Formula; Symmetry; Case; Functional; Remark; Result
an isolated pair of neutral V and Ru atoms; -; lowest electronic state found, positive if the Ru end is positive; scalar-relativistic r²SCAN; -; "net electric dipole at a pair distance of 0.6 Å -1.36 D; net electric dipole at a pair distance of 0.7 Å -2.04 D; net electric dipole at a pair distance of 0.8 Å -1.87 D; net electric dipole at a pair distance of 0.9 Å -2.09 D; net electric dipole at a pair distance of 1 Å -2.22 D; net electric dipole at a pair distance of 1.1 Å -2.04 D"
MnP-type WP; No. 62; r2SCAN structure, axes b < a < c; r²SCAN + Boltzmann transport with a constant mean free path; "this method missed its lab check; so anisotropic that a polycrystal's value can lie far from the mean"; "Hall carrier density at 295 K from the absolute value of the average Hall coefficient 2.86 ×10²² cm⁻³; Hall mobility per nm of mean free path at 295 K 1.27 cm²/(V s)"
4H-SiC; -; Mg dopant on a Si site (MgSi), on the quasi-cubic site of Si, net spin 2 μB at charge 0 and 1 μB at charge -1; r2SCAN; -; "generalized coordinate change ΔQ, charge states 0/-1 0.66 amu^½ Å; peak atomic displacement for the 0/-1 charge-state pair 0.05 angstrom"
cation-codoped polar orthorhombic Hf0.5Zr0.5O2 containing Ge (6.25% of cation sites) and Ti (6.25% of cation sites); -; stress-free, one quasi-random Hf14Zr14Ge2Ti2O64 cell, single domain, axis 1 the long one and 3 along the polarization as counted from fluorite; LDA; not checked against measurements; "C44 82 GPa; C55 72 GPa; C66 116 GPa"
fcc iridium (100) surface with 7.6 nitrogen atoms per square nanometer, deposited at random sites and annealed; -; mean of 2 samples, 118 Å² surface cell; r2SCAN; not checked against measurements; "fraction of reflected electrons with conserved in-plane wavevector 0.26; interband reflection probability of electrons 0.48"
the gas-phase dissociative ionization e⁻ + Mo(EtCp)(CO)(NO) → Mo(CO)(NO)⁺ + EtCp + 2 e⁻; -; -; B2GP-PLYP-D3(BJ)//ωB97X-D3(BJ); "not checked against measurements; the double hybrid and the other functionals disagree"; 0 K thermochemical threshold energy 12.88 eV
surface reaction TiI* → Ti* + I* on the Si/Ti-terminated Ti5Si3(0001) surface; -; -; harmonic transition-state theory on rev-vdW-DF2; "this method missed its lab check on barriers; the saddle has no imaginary mode on a rigid slab"; "log10(k_1/s⁻¹), forward step, T = 200 °C 11.2; log10(k_1/s⁻¹), forward step, T = 300 °C 11.4; log10(k_1/s⁻¹), forward step, T = 400 °C 11.5"
Sn_5 cluster adsorbed on Ru(0001); -; lowest form found, unreacted with the surface; r²SCAN+rVV10; "this method missed its lab check; the program warned about an electronic state"; detachment energy of one atom to an isolated adatom 0.18 eV
dissociation of adsorbed C2H4 into adsorbed CH2CH and H on W(110); -; -; r²SCAN+rVV10//rev-vdW-DF2; the same calculation in rev-vdW-DF2 missed its lab check; "reaction barrier measured from the adsorbed reactant 0.33 eV; transition-state energy relative to the gas-phase reactant -1.91 eV"
AsH3 on AlN(0001) where each top Al atom carries either NH2 (three in four) or NH3 (one in four); -; coverage 1.00 per nm², intact; ωB97M-V//r²SCAN+rVV10; "not checked against measurements; the slab has an unscreened polarization field"; E_ads (negative for stable adsorption) -0.25 eV
single copper adatom on Mo(110) whose surface layer is a quarter Pd; -; -; RPBE; "the same calculation in r2SCAN+rVV10 missed its lab check on metal adatoms; the added element's arrangement is assumed"; adatom adsorption energy E_ads (gas-phase atom as zero, negative if bound) -2.892 eV
O penetration TS at CoSi2(111) (Si-terminated); -; 2.0 O atoms/nm², between its most stable site up to 2.58 Å deep and that 2.58 to 5.16 Å deep; rev-vdW-DF2; -; "maximum atomic displacement d_max in the host 0.66 angstrom; host-lattice strain energy 1.64 eV"